DFT results

## tetragonal InScAl2N4 (I-4, #82)
PBEsol results
single-crystal elastic constant C33: 202.6 GPa
single-crystal elastic constant C44: 110.1 GPa
Poisson's ratio (Voigt–Reuss–Hill average): 0.316
aggregate compressional wave velocity VP: 7.651 km s⁻¹
shear sound speed (polycrystalline): 3.967 km s⁻¹
θD^el: 570.2 K